First-principles data

A Tc atom occupying a Si lattice site (TcSi) in 4H-SiC (4H polytype, charge -1, on the Si site with 4 C at 1.89 to 1.90 Å) was studied in r2SCAN (remark: such values missed their lab check; the frozen core may make Si's shifts 10 to 20% too large), where its initial-state chemical shift of the Si 2p binding energy with respect to the defect-free host, averaged over 11 atoms located 3.1 Å from the center of the defect equals -0.49 eV. Within r2SCAN, the P–Sb complex (PGe–SbSi) in zinc-blende SiGe (an ordered alloy, charge 0) (remark: such values missed their lab check; one k-point can split like atoms by about 0.3 eV) is found to have an initial-state chemical shift of the Si 2p binding energy with respect to the defect-free host, averaged over 3 atoms located 2.6 Å from the center of the defect of 0.25 eV, an initial-state chemical shift of the Ge 2p binding energy with respect to the defect-free host, averaged over 3 atoms located 3.8 Å from the center of the defect of 0.04 eV, an initial-state chemical shift of the Ge 2p binding energy with respect to the defect-free host, averaged over 2 atoms located 3.9 Å from the center of the defect of 0.12 eV, an initial-state chemical shift of the Ge 2p binding energy with respect to the defect-free host, averaged over 3 atoms located 4.3 Å from the center of the defect of -0.14 eV, an initial-state chemical shift of the Si 2p binding energy with respect to the defect-free host, averaged over 3 atoms located 4.9 Å from the center of the defect of -0.03 eV and an initial-state Si 2p core-level binding energy shift relative to the pristine crystal for an atom 6.3 Å from the defect center of -0.13 eV. Within r2SCAN, the Hf–Hf complex (HfSi–HfSi) in beta-Si3N4 (charge -2) (remark: such values missed their lab check) is found to have an initial-state Si 2p core-level binding energy shift relative to the pristine crystal for an atom 4.0 Å from the defect center of -0.88 eV, an initial-state Si 2p core-level binding energy shift relative to the pristine crystal for an atom 4.1 Å from the defect center of -1.49 eV and an initial-state N 1s core-level binding energy shift relative to the pristine crystal for an atom 4.2 Å from the defect center of -0.50 eV.